Simulation summary

GGA-PBE predicts that HfZr₂S₆ (#164) (remark: doubtful: it includes the strain energy of another functional's geometry) has a ΔHf of -1.27 eV per atom. HSE06@PBE gives phenacite-type trigermanium tetranitride a computed Eg of 3.14 eV. GGA-PBEsol gives the (001) surface of ZnWO4 (P2/c) (12.3 Å film) a CBM depth below vacuum of 4.95 eV. GGA-PBE predicts that a 2D slab of Hf₂Sn₂Te₃SSe₄ has a DOS near EF (about ±0.4 eV) of 0.290 states/eV per atom and a mixing energy relative to isostructural HfSnS₂Se₂ and HfSnTe₂Se₂ sheets of 1.731 meV/atom.